{"compound": "gas-phase reaction Zr(OMe)4(NH2Me) → Zr(OMe)4 + MeNH2", "method": "r2SCAN-D4//PBE0-D3(BJ)", "remark": "not checked against measurements", "bond dissociation enthalpy at 298 K [kJ/mol]": 63.9}
{"compound": "gas-phase reaction BaH2 → BaH + H", "method": "CCSD(T)//PBE0-D3(BJ)", "remark": "not checked against measurements", "bond dissociation enthalpy at 298 K [kJ/mol]": 236.8}
{"compound": "gas-phase reaction Hf(OMe)4(NHMe2) → Hf(OMe)4 + HNMe2", "method": "ωB97M-V//PBE0-D3(BJ)", "remark": "not checked against measurements", "bond dissociation enthalpy at 298 K [kJ/mol]": 77.0, "Gibbs energy of reaction at 298 K and 1 bar [kJ/mol]": 30, "Gibbs energy of reaction at 500 K and 1 bar [kJ/mol]": -1, "Gibbs energy of reaction at 700 K and 1 bar [kJ/mol]": -32}
{"compound": "gas-phase reaction In(OSiMe3)3 → In(OSiMe3)2 + OSiMe3", "method": "CCSD(T)//PBE0-D3(BJ)", "remark": "not checked against measurements", "bond dissociation enthalpy at 298 K [kJ/mol]": 379.3}
{"compound": "gas-phase reaction SeCl(NEt2) → SeCl + NEt2", "method": "CCSD(T)//PBE0-D3(BJ)", "remark": "not checked against measurements", "bond dissociation enthalpy at 298 K [kJ/mol]": 232.8}
{"compound": "gas-phase reaction Mo(CO)5(NMe3) → Mo(CO)4(NMe3) + CO", "method": "ωB97M-V//PBE0-D3(BJ)", "remark": "this method missed its lab check", "bond dissociation enthalpy at 298 K [kJ/mol]": 139.5, "Gibbs energy of reaction at 298 K and 1 bar [kJ/mol]": 94, "Gibbs energy of reaction at 500 K and 1 bar [kJ/mol]": 63, "Gibbs energy of reaction at 700 K and 1 bar [kJ/mol]": 32}
{"compound": "the gas-phase reaction CrI2 → CrI + I", "method": "ωB97M(2)//PBE0-D3(BJ)", "bond dissociation enthalpy at 298 K [kJ/mol]": 246.8}
{"compound": "gas-phase reaction Cu(hfac)2(CO) → Cu(hfac)2 + CO", "system": "hfac: hexafluoroacetylacetonato", "method": "PBE0-D3(BJ)", "remark": "this method missed its lab check; a ligand is only loosely held", "bond dissociation enthalpy at 298 K [kJ/mol]": 14.5, "reaction entropy at 298 K and 1 bar [J/(mol K)]": 112}
{"compound": "gas-phase reaction NbF5(PMe3) → NbF5 + PMe3", "method": "r2SCAN-D4//PBE0-D3(BJ)", "remark": "not checked against measurements", "bond dissociation enthalpy at 298 K [kJ/mol]": 108.8}
{"compound": "the gas-phase reaction Bi(iPr)Cl2 → BiCl2 + iPr", "method": "ωB97M-V//PBE0-D3(BJ)", "remark": "not checked against measurements", "bond dissociation enthalpy at 298 K [kJ/mol]": 188.6, "Gibbs energy of reaction at 298 K and 1 bar [kJ/mol]": 133, "Gibbs energy of reaction at 500 K and 1 bar [kJ/mol]": 94, "Gibbs energy of reaction at 700 K and 1 bar [kJ/mol]": 56}
{"compound": "gas-phase reaction ClF3 → ClF2 + F", "method": "PBE0-D3(BJ)", "remark": "not checked against measurements", "bond dissociation enthalpy at 298 K [kJ/mol]": 185.9, "reaction entropy at 298 K and 1 bar [J/(mol K)]": 142}
{"compound": "gas-phase reaction Li(dmp) → Li + dmp", "system": "dmp: 3-dimethylaminopropyl", "method": "CCSD(T)//PBE0-D3(BJ)", "remark": "not checked against measurements", "bond dissociation enthalpy at 298 K [kJ/mol]": 245.3}
{"compound": "gas-phase reaction CoCp(C2H4)(CO) → CoCp(C2H4) + CO", "method": "PBE0-D3(BJ)", "remark": "this method missed its lab check", "bond dissociation enthalpy at 298 K [kJ/mol]": 110.5, "reaction entropy at 298 K and 1 bar [J/(mol K)]": 175}
{"compound": "gas-phase reaction InMe2I → InMe2 + I", "method": "PBE0-D3(BJ)", "remark": "not checked against measurements", "bond dissociation enthalpy at 298 K [kJ/mol]": 306.1, "reaction entropy at 298 K and 1 bar [J/(mol K)]": 132}
{"compound": "the gas-phase reaction SeH(iPr) → SeH + iPr", "method": "CCSD(T)//PBE0-D3(BJ)", "bond dissociation enthalpy at 298 K [kJ/mol]": 259.6}
{"compound": "gas-phase reaction Ge(NMe2)(OiPr)3 → Ge(NMe2)(OiPr)2 + OiPr", "method": "r2SCAN-D4//PBE0-D3(BJ)", "remark": "not checked against measurements", "bond dissociation enthalpy at 298 K [kJ/mol]": 345.4}
{"compound": "the gas-phase reaction Hf(NMe2)4(C2H4) → Hf(NMe2)4 + C2H4", "method": "ωB97M-V//PBE0-D3(BJ)", "remark": "not checked against measurements; a ligand is only loosely held", "bond dissociation enthalpy at 298 K [kJ/mol]": 12.7, "Gibbs energy of reaction at 298 K and 1 bar [kJ/mol]": -26, "Gibbs energy of reaction at 500 K and 1 bar [kJ/mol]": -55, "Gibbs energy of reaction at 700 K and 1 bar [kJ/mol]": -83}
{"compound": "gas-phase reaction SbCl2(NEt2) → SbCl2 + NEt2", "method": "r2SCAN-D4//PBE0-D3(BJ)", "remark": "not checked against measurements", "bond dissociation enthalpy at 298 K [kJ/mol]": 209.6}
{"compound": "gas-phase reaction HfCl3(OMe) → HfCl3 + OMe", "method": "CCSD(T)//PBE0-D3(BJ)", "remark": "not checked against measurements", "bond dissociation enthalpy at 298 K [kJ/mol]": 525.0}
{"compound": "gas-phase reaction VCl3(OEt) → VCl3 + OEt", "method": "r2SCAN-D4//PBE0-D3(BJ)", "remark": "not checked against measurements", "bond dissociation enthalpy at 298 K [kJ/mol]": 338.6}
{"compound": "gas-phase reaction WEt6 → WEt5 + Et", "method": "r2SCAN-D4//PBE0-D3(BJ)", "bond dissociation enthalpy at 298 K [kJ/mol]": 110.4}
{"compound": "gas-phase reaction Nb(O)Et3 → Nb(O)Et2 + Et", "method": "CCSD(T)//PBE0-D3(BJ)", "remark": "not checked against measurements", "bond dissociation enthalpy at 298 K [kJ/mol]": 261.0}
{"compound": "gas-phase reaction AlMe3(PMe3) → AlMe3 + PMe3", "method": "ωB97M-V//PBE0-D3(BJ) in PySCF", "remark": "this method missed its lab check", "bond dissociation enthalpy at 298 K [kJ/mol]": 84.2}
{"compound": "gas-phase reaction Ag(hfac)(N2) → Ag(hfac) + N2", "system": "hfac: hexafluoroacetylacetonato", "method": "PBE0-D3(BJ)", "remark": "not checked against measurements", "bond dissociation enthalpy at 298 K [kJ/mol]": 41.4, "reaction entropy at 298 K and 1 bar [J/(mol K)]": 126}